| crystal | space group | method | bandwidth of hyperbolic dispersion [eV] | avg. Im ε_inter for λ from 800 to 2500 nm |
|---|---|---|---|---|
| SrAg₂AuIn | Imm2, orthorhombic | r2SCAN | 0.00 | 39 |
| Cu6Sn5 | C2/c | r2SCAN | 0.00 | 59 |